{"formula": "Cd2ZnSe2S", "sg": "Imm2", "xc": "r2SCAN+rVV10", "enthalpy of formation [eV atom⁻¹]": -0.8}
{"formula": "Ga7BN8", "sg": "Cm", "xc": "HSE", "calculated electronic band gap [eV]": 3.4}
{"formula": "Ag2BiCuSe4", "sg": "I-4", "xc": "r2SCAN+rVV10", "mass per unit volume [g/cc]": 6.39, "energy above the lowest-energy combination of other phases [meV/atom]": 113, "cohesive energy [eV atom⁻¹]": 3.09, "total DOS at the Fermi energy [per eV per atom]": 0.49}
{"formula": "Te4O9", "sg": "R-3", "xc": "G0W0 from r2SCAN", "calculated Eg,dir − Eg (G0W0, no excitonic effects) [eV]": 0.16}
{"formula": "Cd3MnTe4", "sg": "Pmm2", "xc": "r²SCAN", "remark": "without LO-TO splitting", "highest-frequency Γ mode without LO–TO splitting [cm⁻¹]": 184}
{"formula": "Zn2Sn2Sb3P", "sg": "C2", "xc": "r²SCAN", "mass per unit volume [g/cc]": 5.46, "energy above the lowest-energy combination of other phases [meV/atom]": 22, "cohesive energy [eV atom⁻¹]": 2.67}
{"formula": "Zr2Ru3Ga9", "sg": "Cmcm", "xc": "r2SCAN, with independent particles", "film extinction coefficient at 365 nm": 2.53, "real part of the film's complex refractive index at 365 nm": 3.12}
{"formula": "V5P2N", "sg": "Pbam", "case": "(201) face", "xc": "r²SCAN", "work function φ [eV]": 4.3}
{"formula": "InV2O5", "sg": "Cmcm", "xc": "r²SCAN", "minimum plasma energy over polarizations [eV]": 0.30, "principal plasma energy ratio ħω_p,mid/ħω_p,max": 0.13, "flat-surface solar absorptance [%]": 81, "light transmittance τv of a layer of thickness 10 nm under daylight illumination [%]": 90, "plasmonic quality factor −ε1/ε2 at 633 nm": 0.00, "R at 633 nm [%]": 11}
{"formula": "La2SeF4", "sg": "R-3m", "case": "(01-12) face", "xc": "r²SCAN", "surface energy [J/m²]": 0.8}
{"formula": "Ge4Te3Se", "sg": "R3m", "xc": "AMSET without the carriers' screening of phonons (r2SCAN's bands fitted to HSE06's, with spin-orbit coupling)", "POP share of the total electron scattering rate at 300 K (pure crystal) [%]": 85, "n-type power factor anisotropy at 300 K (AMSET, best-axis peak over worst-axis value at the same doping)": 1.3, "AMSET power factor at 300 K and optimal electron doping along the most favourable axis [μW/(cm K²)]": 16.7, "σ (AMSET, ne = 10¹⁹ cm⁻³, T = 300 K) [S/cm]": 252, "electron drift mobility μ computed using AMSET at a carrier density of 10¹⁹ cm⁻³ and 300 K [cm²/Vs]": 157}
{"formula": "Hf3BeN", "sg": "Cmcm", "xc": "r²SCAN", "net spin moment [Bohr magnetons per atom]": 0.0}